ZrNiGe (space group Pnma), elements: metals by r²SCAN → minimum swap energy ΔE_swap over pairs of unlike atoms 2.53 eV
Dy7As3Se6 (space group P-31m), elements: metals by r²SCAN (remark: another defect is cheaper) → minimum swap energy ΔE_swap over pairs of unlike atoms 10.87 eV
Al2SbP (space group P-4m2), elements: metals by r²SCAN+rVV10 → minimum swap energy ΔE_swap over pairs of unlike atoms 3.40 eV
stannite Cu2BeSnS4 by r²SCAN → minimum swap energy ΔE_swap over pairs of unlike atoms 0.27 eV
WAl6 (space group Cmcm), elements: metals by r²SCAN → minimum swap energy ΔE_swap over pairs of unlike atoms 0.76 eV
Ca2ZnSb2 (space group I-42d), elements: metals by r²SCAN+rVV10 (remark: another defect is cheaper) → minimum swap energy ΔE_swap over pairs of unlike atoms 3.30 eV
AgIrO2 (space group R-3m), elements: metals by r²SCAN → minimum swap energy ΔE_swap over pairs of unlike atoms 2.00 eV
TbMoSi (space group Pmmn), elements: metals by r²SCAN → minimum swap energy ΔE_swap over pairs of unlike atoms 2.84 eV
marcasite-type ruthenium diantimonide (space group Pnnm), elements: metals by r²SCAN → minimum swap energy ΔE_swap over pairs of unlike atoms 5.20 eV
Ag4Mg3TeO8 (space group R-3m), elements: metals by r²SCAN → minimum swap energy ΔE_swap over pairs of unlike atoms 2.05 eV
half-Heusler NbCoSb (space group F-43m) by r²SCAN → minimum swap energy ΔE_swap over pairs of unlike atoms 0.21 eV
Hf2GeTe2 (space group R-3m), elements: metals by r²SCAN → minimum swap energy ΔE_swap over pairs of unlike atoms 2.49 eV
LiAc2AgO4 (space group P2_1) by r²SCAN → minimum swap energy ΔE_swap over pairs of unlike atoms -0.40 eV
ordered WTe1.5Se0.5 (space group P3m1), elements: metals by r²SCAN+rVV10 → minimum swap energy ΔE_swap over pairs of unlike atoms 6.32 eV
Sr5Mg24Ge18 (space group Cmmm), elements: metals by LDA → minimum swap energy ΔE_swap over pairs of unlike atoms 1.87 eV
Cu2SiSe3 (space group Cc), elements: metals by r²SCAN → minimum swap energy ΔE_swap over pairs of unlike atoms 1.73 eV
Rb2HfTe3 (space group C2/m) by r²SCAN+rVV10 → minimum swap energy ΔE_swap over pairs of unlike atoms 1.17 eV
LaAsS (space group Pnma), elements: metals by r²SCAN → minimum swap energy ΔE_swap over pairs of unlike atoms 4.69 eV
rock-salt cadmium telluride by r²SCAN+rVV10 → minimum swap energy ΔE_swap over pairs of unlike atoms 1.60 eV
MoIr2 (space group Pnma) by r²SCAN → minimum swap energy ΔE_swap over pairs of unlike atoms 1.18 eV
YPtSb (space group F-43m), elements: metals by r²SCAN (remark: another defect is cheaper) → minimum swap energy ΔE_swap over pairs of unlike atoms 5.54 eV
B1 magnesium telluride, elements: metals by r²SCAN+rVV10 (remark: another defect is cheaper) → minimum swap energy ΔE_swap over pairs of unlike atoms 7.44 eV
ZnRe2N4 (space group P6_3/mmc), elements: metals by r²SCAN → minimum swap energy ΔE_swap over pairs of unlike atoms 7.68 eV
LiBaSb (space group P6_3/mmc), elements: metals by r²SCAN+rVV10 → minimum swap energy ΔE_swap over pairs of unlike atoms 2.68 eV
Sr2AgReO6 (space group P2_1/c), elements: metals by r²SCAN → minimum swap energy ΔE_swap over pairs of unlike atoms 0.74 eV
manganese aluminum (space group C2/m), elements: metals by r²SCAN → minimum swap energy ΔE_swap over pairs of unlike atoms 0.43 eV
SrPtO3 (space group Pnma), elements: metals by r²SCAN → minimum swap energy ΔE_swap over pairs of unlike atoms 3.30 eV
RbCdAs (space group P4/nmm), elements: metals by r²SCAN+rVV10 → minimum swap energy ΔE_swap over pairs of unlike atoms 3.32 eV
CsRhGeSeS3 (space group R-3), elements: metals by r²SCAN → minimum swap energy ΔE_swap over pairs of unlike atoms 2.23 eV
SrMnSi (space group P4/nmm), elements: metals by r²SCAN+rVV10 → minimum swap energy ΔE_swap over pairs of unlike atoms 3.24 eV
Mn2Fe21B6 (space group Fm-3m) by r²SCAN → minimum swap energy ΔE_swap over pairs of unlike atoms -0.25 eV
CaAl2Si2-type BaCd2As2 (space group P-3m1), elements: metals by r²SCAN+rVV10 → minimum swap energy ΔE_swap over pairs of unlike atoms 3.24 eV